First-principles data

When CuPt-ordered In0.5Ga0.5Sb is calculated with LAK (remark: doubtful: so small a gap may close between the k-points), the calculated bandgap energy is 0.04 eV. In the lab, In0.5Ga0.5Sb (alloy, F-43m) shows a band gap of 0.34 eV.